Calculated properties

When the band of the bend of OH bonded to Si (2 modes per cell) at the reacting site after the step O-H* + Si(nPr)(OMe)3 → O-Si(nPr)(OMe)2* + MeOH on amorphous SiO2 with a surface OH density of 4.1 nm⁻² (cell area 1.5 nm²) is calculated with DFT-PBEsol (remark: such values missed their lab check in r2SCAN+rVV10; one small patch, and a learned potential made the glass; the product may have lower forms), the mean harmonic wavenumber weighted by IR intensity is 1059 cm⁻¹.